Compound & Symmetry & Case & Theory & Remark & Result \\
\hline
SbBi$_{3}$ & Im$\bar{3}$m & - & PBEsol & doubtful & average band velocity magnitude at E$_{F}$ 10.17 10⁵ m/s \\
Rh$_{2}$CuAl & P2/m & - & LDA & doubtful & average band velocity magnitude at E$_{F}$ 4.092 10⁵ m/s \\
In$_{2}$BiSe & R$\bar{3}$m & - & r²SCAN+D4 & - & average band velocity magnitude at E$_{F}$ 9.637 10⁵ m/s \\
CrCoPt$_{2}$ & P4/mmm & ε$_{biax}$ = +4.5% in the (001) plane, all other strains zero & MGGAC & doubtful & average band velocity magnitude at E$_{F}$ 2.697 10⁵ m/s \\
VRh$_{3}$ & Pm$\bar{3}$m & ε$_{biax}$ = +1.6% in the (001) plane, all other strains zero & PBEsol+SOC & - & average band velocity magnitude at E$_{F}$ 4.511 10⁵ m/s \\
RuIr3 & Pm-3m & on the lattice of FeIr3 & MS2 & doubtful & average band velocity magnitude at E$_{F}$ 7.046 10⁵ m/s \\
Ag$_{2}$CuIn & P4/mmm & - & SCAN & doubtful & average band velocity magnitude at E$_{F}$ 12.31 10⁵ m/s \\
TiSn & P63/mmc & - & LDA & doubtful & average band velocity magnitude at E$_{F}$ 2.676 10⁵ m/s \\
ZrAl$_{2}$N & Cmmm & - & MS-B86bl & doubtful & average band velocity magnitude at E$_{F}$ 4.904 10⁵ m/s \\
BaPdAs & P-6m2 & - & LDA & - & average band velocity magnitude at E$_{F}$ 4.299 10⁵ m/s \\
AuGa & P21/m & - & HSE06 & doubtful & average band velocity magnitude at E$_{F}$ 9.870 10⁵ m/s \\
Cu3Au-type TiPt$_{3}$ & - & -3% strain applied along the [110] axis & WC & - & average band velocity magnitude at E$_{F}$ 2.471 10⁵ m/s \\
NbZrN$_{2}$ & P$\bar{6}$m2 & in the unit cell of HfZrN$_{2}$ & HSE06 & doubtful & average band velocity magnitude at E$_{F}$ 4.588 10⁵ m/s \\
copper(I) selenide & P$\bar{3}$m1 & - & PBEsol & doubtful & average band velocity magnitude at E$_{F}$ 5.084 10⁵ m/s \\
BaSrIrMg & R3m & (0001) plane strained biaxially by +1.2% & vdW-DF2 & doubtful & average band velocity magnitude at E$_{F}$ 3.824 10⁵ m/s \\
BaZrN$_{2}$ & R$\bar{3}$m & - & TM & - & average band velocity magnitude at E$_{F}$ 2.671 10⁵ m/s \\
indium bismuthide & P$\bar{6}$m2 & +2% [0001] uniaxial strain, lateral dimensions fixed & PBEsol & - & average band velocity magnitude at E$_{F}$ 9.596 10⁵ m/s; elastic strain energy 2.585 meV per atom; σ$_{uniaxial}$ (tensile > 0) 1.477 GPa \\
BaSn & Cmcm & - & mBEEF & - & average band velocity magnitude at E$_{F}$ 3.515 10⁵ m/s; total-energy difference E − E_P63/mmc -216.4 meV per atom \\
TaW$_{2}$Ru & Fm$\bar{3}$m & in the unit cell of TaW$_{2}$Ag & PBEsol & doubtful & average band velocity magnitude at E$_{F}$ 3.551 10⁵ m/s \\
ZnRhTe & F-43m & +1.2% biaxial strain in the (110) plane & PBEsol & - & average band velocity magnitude at E$_{F}$ 6.210 10⁵ m/s; elastic strain energy 1.858 meV per atom; mean in-plane stress σ$_{∥}$ (positive = tensile) 1.206 GPa \\
Ti$_{2}$MoPt & P4/mmm & - & WC & doubtful & average band velocity magnitude at E$_{F}$ 3.192 10⁵ m/s \\
palladium monotelluride & P6$_{3}$mc & - & PBEsol & doubtful & average band velocity magnitude at E$_{F}$ 5.453 10⁵ m/s \\
Ni$_{2}$CuIn & P4/mmm & - & r2SCAN & doubtful & average band velocity magnitude at E$_{F}$ 4.205 10⁵ m/s \\
In$_{2}$AgSb & Amm2 & - & HSE06 & - & average band velocity magnitude at E$_{F}$ 7.027 10⁵ m/s \\